With transition-state theory on r2SCAN+rVV10, we obtain for PH3 adsorbed on model SiOCH: methylated a-SiO<sub>2</sub>, 2.8 Si-CH<sub>3</sub> nm⁻², 1.4 OH nm⁻² (1.45 nm² supercell) (remark: not checked against measurements; one patch of a glass that a learned potential made; the slab may have a lower form) a Arrhenius activation energy of molecular desorption (250 °C) of 0.29 eV, a log10 of the prefactor of molecular desorption in s⁻¹ (250 °C) of 14.4, a log10 of the rate constant of molecular desorption in s⁻¹ (150 °C) of 10.9, a log10 of the rate constant of molecular desorption in s⁻¹ (250 °C) of 11.6, a log10 of the rate constant of molecular desorption in s⁻¹ (350 °C) of 12.0 and a log10 of the rate constant of molecular desorption in s⁻¹ (450 °C) of 12.3.